Computed values

monoclinic Cd2Hg3Se2Te3 in Cm, neutral Te vacancy (next to 4 Cd), 30 atoms per supercell, pure elements as reference; PBEsol; formation energy E_f: 2.4 eV
monoclinic Sr2LaInTe4 in P2/m, neutral La-on-Sr antisite (site 1 of 2), 32 atoms per supercell, pure elements as reference; r2SCAN; formation energy E_f: 0.2 eV
orthorhombic TiNiSi in Pnma, neutral Si-on-Ni antisite, 24-atom cell, from the pure elements; MACE-MPA-0 (machine-learned potential); formation energy E_f: 1.0 eV
monoclinic ZnAl4O7 in C2/c, neutral Al vacancy (site 2 of 2), 48 atoms per supercell, pure elements as reference; PBEsol (remark: doubtful: the cell isn't fully relaxed); formation energy E_f: 12.8 eV
PdPt3Ge2 in Pmc21, neutral Pt vacancy (site 1 of 3), 24-atom cell, from the pure elements; r2SCAN; formation energy E_f: 0.7 eV
orthorhombic V2Fe3Pt3 in Pmmm, neutral Pt-on-vanadium antisite, 32 atoms per supercell, pure elements as reference; PET-OMat-S (machine-learned potential); formation energy E_f: 1.0 eV
tetragonal RbKMgH4 in I4mm, neutral Rb-on-K antisite, 63 atoms per supercell, pure elements as reference; HSE06 (remark: doubtful: it includes the strain energy of another functional's geometry); formation energy E_f: 0.1 eV
tetragonal SrCa2Ga2 in P4/mbm, neutral Ca-on-Sr antisite, 30 atoms per supercell, pure elements as reference; PBEsol; formation energy E_f: -0.2 eV
monoclinic TaOCl2Br in C2/m, neutral Ta vacancy, 30 atoms per supercell, pure elements as reference; rVV10; formation energy E_f: 10.4 eV
LiZrMn2Se6 in P-3m1, neutral Li-on-Mn antisite, 30-atom cell, from the pure elements; PET-OMat-S (machine-learned potential) (remark: doubtful: it includes the strain energy of another functional's geometry); formation energy E_f: -0.3 eV
cubic Li3TaO4 in I-43m, neutral O vacancy (next to 5 Li and 1 Ta), 32 atoms per supercell, pure elements as reference; PBEsol; formation energy E_f: 6.8 eV
tetragonal Ta4IrCo in P4/mcc, neutral Co-on-Ir antisite, 24 atoms per supercell, pure elements as reference; N12 (remark: doubtful: it includes the strain energy of another functional's geometry); formation energy E_f: 0.4 eV
hexagonal MgPt2Ga in P63/mmc, neutral Mg-on-Ga antisite, 32 atoms per supercell, pure elements as reference; r2SCAN+SOC (remark: doubtful: it includes the strain energy of another functional's geometry); formation energy E_f: 0.2 eV
Ti6Ir7Al16 in Fm-3m, neutral Ti vacancy, 29-atom cell, from the pure elements; r2SCAN; formation energy E_f: 2.6 eV
monoclinic PdCo7Si2Ge2 in Pm, neutral Si-on-Ge antisite (site 1 of 2), 24 atoms per supercell, pure elements as reference; r2SCAN+rVV10 (remark: doubtful: it includes the strain energy of another functional's geometry); formation energy E_f: -0.8 eV
Ti2WMoTe8 in P-6m2, neutral Ti vacancy, 48-atom cell, from the pure elements; rVV10 (remark: doubtful: the cell, or its vacuum, may be too small for this result); formation energy E_f: 2.5 eV
CaAl2As2 in R-3m, neutral Ca vacancy, 65-atom cell, from the pure elements; MACE-MPA-0 (machine-learned potential); formation energy E_f: 2.2 eV
monoclinic Cd3Zn3Se5Te in Cm, neutral Cd vacancy (site 2 of 3), 36 atoms per supercell, pure elements as reference; r2SCAN+rVV10 (remark: doubtful: it includes the strain energy of another functional's geometry); formation energy E_f: 3.5 eV
Y3PtNi8 in Cm, neutral Y vacancy (next to 12 Ni, 1 Pt and 3 Y), 36-atom cell, from the pure elements; PBEsol (remark: doubtful: it relaxed to a cell whose proportions differ from the given one's by over 8%); formation energy E_f: 2.9 eV
tetragonal In4Sb3Se in I-42m, neutral In-on-Se antisite, 32 atoms per supercell, pure elements as reference; LDA (remark: doubtful: it includes the strain energy of another functional's geometry); formation energy E_f: 0.5 eV
tetragonal Sr2As in I4/mmm, neutral As self-interstitial, 30-atom supercell, As-rich conditions; PBEsol (remark: doubtful); formation energy E_f: -0.8 eV
In3PAsSb in P-4m2, neutral P vacancy (site 1 of 2), 24-atom cell, from the pure elements; r2SCAN; formation energy E_f: 2.0 eV
tetragonal HfIrRhSn in I-4m2, neutral Hf vacancy, 32 atoms per supercell, pure elements as reference; r2SCAN; formation energy E_f: 2.6 eV
monoclinic MgPt2Si2 in C2/m, neutral interstitial C, 30 atoms per supercell, pure elements as reference; OFR2 (remark: doubtful: it includes the strain energy of another functional's geometry); formation energy E_f: 2.5 eV